We ran r²SCAN on CoRhSi (P4/nmm) and found that its electrons per atom (filled shells, Co 3d) is 7.8, its band centre from the Fermi level (filled shells, Co 3d) is -2.70 eV, its electrons per atom (filled shells, Rh 4d) is 8.4, its band centre from the Fermi level (filled shells, Rh 4d) is -2.90 eV, its electrons per atom (filled shells, Si 3p) is 2.8 and its band centre from the Fermi level (filled shells, Si 3p) is -4.62 eV.
When Zr2V3Pt (P63/mmc) is calculated with r²SCAN, the states at the Fermi level is 0.71 per eV per atom.
We ran HSE06 on Cl7CrRb3 (P4/mbm) and found that its calculated least direct gap is 0.79 eV.
When Ca2O8Sb2 (P-1) is calculated with r²SCAN, the mean Bader charge (Ca) is 1.64 e, the mean Bader charge (Sb) is 3.02 e and the mean Bader charge (O) is -1.17 e.
When Ni5Pt7 (Pmmm) is calculated with r²SCAN, the mean Bader charge (Ni) is 0.33 e and the mean Bader charge (Pt) is -0.23 e.
When PdRhTe3 (Cmc2_1) is calculated with r²SCAN, the volume is 23.4 Å³ per atom.
We ran r²SCAN on PrPtSn (Pnma) and found that its unscreened plasma energy of free electrons is 3.42 eV, its least unscreened plasma energy over polarisations is 2.83 eV, its lowest plasmon is 13.46 eV, its sunlight absorbed by an opaque piece is 49 %, its daylight through a 10 nm film is 35 % and its width of hyperbolic range is 0.00 eV.
When Al2FeNb6 (P-62m) is calculated with r²SCAN, the interband ε2 (3 eV) is 21 and the interband ε2 (5 eV) is 12.
We ran r²SCAN on Mn4Pd5Zn (P4/mmm) and found that its volume is 14.6 Å³ per atom.
When Cs2AgScBr6 (Fm-3m) is calculated with r²SCAN+rVV10, the nearest neighbours (Sc–Br) is 2.64 Å, the nearest neighbours (Ag–Br) is 2.81 Å and the nearest neighbours (Cs–Br) is 3.86 Å.
When Na2MgGaF7 (Imma) is calculated with r²SCAN, the electron effective mass is 0.58 electron masses.
We ran r²SCAN on CaLa3Y3 (P-1) and found that its mean Bader basin volume (Ca) is 19.3 Å³, its mean Bader basin volume (La) is 42.1 Å³ and its mean Bader basin volume (Y) is 36.9 Å³.
When As2K8Se (Immm) is calculated with HSE06, the calculated band gap is 1.08 eV.
When Sr2CaAsCl3 (P4/mmm) is calculated with r²SCAN+rVV10, the mean Bader basin volume (Sr) is 19.0 Å³, the mean Bader basin volume (Ca) is 15.1 Å³, the mean Bader basin volume (As) is 44.2 Å³ and the mean Bader basin volume (Cl) is 36.7 Å³.
We ran r²SCAN+rVV10 on orthorhombic iodine and found that its bulk modulus is 14 GPa. When it is measured, the bulk modulus is 13.6 GPa (isothermal, pressure derivative assumed 5.2, diamond-anvil XRD).
When Li4S8ThY3 (R-3m) is calculated with r²SCAN, the interband ε2 (0.5 eV) is 0.17, the interband ε2 (0.75 eV) is 0.27, the interband ε2 (1 eV) is 0.16, the interband ε2 (1.25 eV) is 0.59, the interband ε2 (1.5 eV) is 1.0 and the interband ε2 (2 eV) is 0.27.